Simulation summary

1. freestanding (001)-oriented Hf0.5Zr0.5O2 thin film 6 cation layers thick, cut from the ferroelectric orthorhombic Pca2_1 phase, P along c, Hf/Zr alternating planes, 1×2, +P face capped with 2 OH⁻ and −P face with 2 H⁺, 2×Sc_Hf and 1×V_O per 53 Å² cell, dopants in the topmost cation layer at the OH⁻-capped +P face: LDA on r2SCAN+rVV10 geometries (remark: not checked against measurements; includes a lasting rearrangement of the host) solution energy (taking up bixbyite Sc2O3 and giving off monoclinic HfO2) 0.112 eV per Sc
2. substrate-free HfO2 film 6 cation layers thick, cut parallel to the (001) plane of the monoclinic P21/c crystal, 2x1 cell, bare film, Sc-doped at 2 Hf sites with 1 O vacancy, cell area 53 Å², dopants in the 2nd cation layer: LDA on r2SCAN+rVV10 geometries (remark: not checked against measurements) solution energy (taking up bixbyite Sc2O3 and giving off monoclinic HfO2) 0.635 eV per Sc, change on doping in the vacuum-level step (face near the dopants minus far face) -0.39 eV
3. freestanding anatase (I41/amd) TiO2 (101) slab with 6 cation layers, 2x1 cell, bare film, Sc-doped at 2 Ti sites with 1 O vacancy, cell area 39 Å², dopants in the 2nd cation layer: one-shot HSE06 on r2SCAN+rVV10 orbitals and geometries (remark: not checked against measurements) solution energy (taking up bixbyite Sc2O3 and giving off rutile TiO2) 0.922 eV per Sc
4. substrate-free ZrO2 film 6 cation layers thick, cut parallel to the (001) plane of the monoclinic P21/c crystal, 2×1 cell, bare faces, 2 scandium in place of zirconium and 1 oxygen vacancy per 54 Å² cell, dopants in the first cation layer from the surface: r2SCAN+rVV10 (remark: not checked against measurements) solution energy (taking up bixbyite Sc2O3 and giving off monoclinic ZrO2) -0.039 eV per Sc, change on doping in the vacuum-level step (face near the dopants minus far face) -0.73 eV